Calculated properties

Within r2SCAN+rVV10, the reaction NH2* + H* → NH* + H2(g) (elimination from an adsorbed fragment; the group's H leaves with the other site's H) at two bonded surface atoms (Al-NH2 and N-H) on otherwise unpassivated AlN(101̄0) surface (1.23 nm² slab cell) (remark: a structure isn't fully relaxed; the surface rearranged as it relaxed) is found to have a transition-state interatomic distance of the H–H bond made in the reaction of 0.82 Å, a R(N-H) in the transition-state geometry, shorter of the two bonds broken of 1.87 Å, a transition-state interatomic distance of the N–H bond broken in the reaction, larger of two values of 1.87 Å and a lower bound on the imaginary vibrational wavenumber of the transition state of 638 cm⁻¹.